| Formula | Method | Nearest-neighbour distance to Rh at the preferred adsorption site [Å] | Height above the topmost atom of the clean surface at the most stable adsorption site [Å] | q_Bader at the most stable adsorption site [e] | abs(m_s) of the adatom from Hirshfeld partitioning, lowest-energy adsorption site [μ_B] | Energy of the hcp hollow relative to the fcc hollow [eV] |
|---|---|---|---|---|---|---|
| a single Zn adatom on Rh(111) | DFT (PBEsol) | 2.49 | 1.93 | 0.34 | 0.00 | -0.014 |